According to PBE0-D3(BJ)//ωB97X-D3(BJ), the gas-phase protolysis SiHI2CH3 + HI → SiHI3 + CH4 has an enthalpy change of the reaction at 298 K of -67.3 kJ mol⁻¹.

At the PBEsol on HSE06 geometries level, Pt on Si's site in 4H-SiC (P63mc) (4H polytype, charge +1, spin 1/2, on the hexagonal site of Si, about Cs symmetry) shows a total carbon spin population of 0.56 electrons, a total platinum spin population of 0.27 electrons and a total silicon spin population of 0.17 electrons.

According to PBEsol, the band of the Hf-O stretch of OH bonded to Hf (mixed with the bend of OH bonded to Hf; the higher in wavenumber of 2 such; one mode per cell) at the reacting site before the step Hf-O-H* + HfCl4 → Hf-O-HfCl3* + HCl (earlier: HfCl4 binds at O-H and loses Cl as HCl, then H2O replaces the grafted group's Cl with OH, releasing HCl (three times)) on Q³ α-cristobalite SiO2(101) surface (4.9 SiOH nm⁻²) (in-plane cell area of 1.6 nm²) (remark: such values missed their lab check in r2SCAN+rVV10; less sure, as it couples to atoms that were held) has a band position (harmonic approximation) of 618 cm-1.

At the rev-vdW-DF2 level, a 6-atom In cluster on Si(111), with one CH3 on each top Si atom (unreacted with the surface) (remark: the same calculation in r2SCAN+rVV10 missed its lab check; may include a change of the surface itself) shows a heaped or upright form energy, taken relative to the flat-lying form of -0.16 eV.

At the r2SCAN level, an In atom (neighbours O at 2.13, 2.13, 2.14, 2.15 and 2.22 Å; nearest metal Ga at 3.10 Å; 2.49 Å from the defect) at an O vacancy with one H 4.0 Å away (charge 0; as H on metal; the missing O was bonded to 4 Zn; the metals nearest to the vacant site are Zn at 1.7 Å, Zn at 1.9 Å, Zn at 2.0 Å, In at 2.5 Å and Zn at 3.2 Å) in amorphous oxide with a metal composition of In:Ga:Zn = 5:1:6 (remark: a learned potential made the glass; it may ionize in a larger cell; this form is never the stable one in HSE06) shows a l = 0 component of the spin population in the atom's PAW augmentation sphere of 0.005 electrons, a p-orbital spin population in the atom's PAW sphere of 0.003 electrons and a d spin density integrated over the atom's PAW sphere of 0.001 electrons.

According to r2SCAN+rVV10, the reaction Si-O + CH3OH → Si-OCH3 + H-O of one molecule with one Si-O bond in HfSiO4 glass (reactant complex at one typical site, bond length 1.63 Å, attacked Si bound to 4 O, leaving O bound to 1 Si and 1 Hf with a bond angle of 137°) (remark: a learned potential made the glass; other bonds change too) has a leaving-group distance d(Si–O_lg) at the attacked Si of 1.64 Å, a distance between the attacked Si and the O of the molecule of 3.41 Å, a separation of the migrating hydrogen from the molecule-derived oxygen of 1.03 Å and a separation between the departing oxygen and the hydrogen being transferred of 1.45 Å.

At the r2SCAN ΔSCF on r2SCAN+rVV10 geometries level, a surface Hf atom (bonded to 6 O, and to O of the adsorbate; 1.5 Å below the adsorbate-free surface's top heavy atom) beside the adsorbed product of the step O-AlMe(OiPr)* + H2O → O-Al(OH)(OiPr)* + CH4 (earlier: AlMe2(OiPr) monomer binds at O-H and loses Me as CH4) on hydroxylated (-111) surface of monoclinic HfO2 with 2.3 terminal and 2.3 bridging OH groups per nm² (coverage = 0.76/nm2) (remark: its lab check passed, but had no case like this; the product may have lower forms; less sure for a transition metal in a compound) shows a Hf 4f7/2 chemical shift referenced to the substrate's own Hf 4f7/2 line of 0.23 eV, an initial-state component of the Hf 4f7/2 binding energy shift with respect to the substrate line of 0.15 eV and a final-state component of the Hf 4f7/2 CLS (referenced to the substrate line) of 0.08 eV.

At the r2SCAN level, an O atom (bonded to 1 In and 2 Ga at 1.83 to 2.27 Å) in amorphous In-Ga-Zn oxide (In:Ga:Zn = 1:4:1) (defect-free, quenched sample 5) (remark: such values missed their lab check; a learned potential made the glass) shows a NQCC C_Q for ¹⁷O of 5.43 MHz and an EFG tensor asymmetry of 0.39.

At the rev-vdW-DF2 + harmonic transition-state theory level, outward N migration at ferromagnetic Co(0001) (5 N* per cell, areal density 10.5 nm⁻², weakest-binding N emerging from its minimum-energy site ≤ 2.15 Å deep to its minimum-energy surface site, other N* staying adsorbed) (remark: not checked against measurements; metastable, as a structure with another adatom moved lies lower; a lower route may have been missed) shows a rate constant at 200 °C expressed as log₁₀(k/s⁻¹) of 0.4, a rate constant at 300 °C expressed as log₁₀(k/s⁻¹) of 2.6 and a rate constant at 400 °C expressed as log₁₀(k/s⁻¹) of 4.1.

According to DD-PBE0 on HSE06 geometries, Sc on Ga's site next to interstitial N in wurtzite GaN (P63mc) (charge +1, spin 1, about Cs symmetry, nucleus: Sc with 6 N at 2.03 to 2.64 Å, part of the defect, 2.12 Å from the atom with the most spin) has a Voronoi spin population of the atom of 0.061 electrons.

According to rev-vdW-DF2, the reaction Ru(MeCp)2* + O* → Ru(MeCp)* + cyclo[C(CH3)(O)CHCHCHCH]* on Ru(0001) precovered with 7.5 O per nm² (in-plane cell area 1.59 nm²) (remark: this method missed its lab check on clean surfaces' barriers; only an estimate, as no saddle converged; the clean surface's cell may differ in width; the clean surface's value is doubtful; it binds differently on the clean surface) has a difference in gas-referenced transition-state energy between the covered and clean surfaces (covered − clean) of 2.03 eV.

According to r2SCAN on r2SCAN+rVV10 geometries, a Ti atom (in Cl3Ti; bonded to 3 Cl, and to 3 O of the surface) of the adsorbed product of the step O-H* + TiCl4 → O-TiCl3* + HCl on hydroxylated β-Ga2O3(010), with 5.8 terminal OH and 5.8 bridging OH per nm² (coverage 0.73 per nm²) (remark: the product may have lower forms) has a Bader charge on Ti in the ground state of 2.20 e.

At the HSE06 level, C_O in ordered Hf0.5Zr0.5O2 (Pc, monoclinic) (2Hf+2Zr-coordinated O site (mean 2.19 Å), net spin polarization 0 μB in the +2 charge state and 1 μB in the +1 charge state, +1 state taken in its metastable configuration) (remark: it has rearranged away from the named sites; one charge is never the lowest (negative U)) shows a ΔQ (+2/+1) of 3.25 amu^½ Å and a maximum displacement of any atom between the q = +2 and q = +1 geometries of 0.21 Å.

According to HSE06 (relaxed in HSE06), a-In-Ga-Zn-O (In:Ga:Zn = 2:1:3) containing an O_i defect (per-site values, averaged) (remark: a learned potential made the glass; not checked against measurements; it may sooner change its charge at some sites; a lower hop is often missed; the sites that gave a value needn't be typical) has a lowest single-hop barrier (charge -2, the spare oxide ion moves on) of 0.98 eV.

At the PBEsol with spin-orbit coupling level, an α-In2Se3-type monolayer of Ga2SeTe2 (Se-Ga-Te-Ga-Te from the bottom) (the polar form is the one with its fourfold metal below, in the reversed form with its fourfold metal above, on the polar form's lattice) (remark: not checked against measurements) shows a valence band maximum at the Γ point with respect to the top-surface vacuum level of -3.859 eV and a conduction band edge at a fraction 0.89 of the Γ→M path, referenced to the vacuum level above the slab of -3.913 eV.

According to optB88-vdW//rev-vdW-DF2, cyclo[CH2CH2CH2CH2CH2CH2] adsorbed on Al/Ru-terminated RuAl(110) (remark: the same calculation in rev-vdW-DF2 missed its lab check on binding energies) has a free energy of adsorption with harmonic vibrational contributions at 200 °C and 10 Pa of 0.28 eV, a free energy of adsorption with harmonic vibrational contributions at 300 °C and 10 Pa of 0.52 eV and a free energy of adsorption with harmonic vibrational contributions at 400 °C and 10 Pa of 0.74 eV.